With DFT-HSE06, we obtain for MgCd2Zn3Te6 (space group P3m1) a V/N of 31.9 Å³/atom.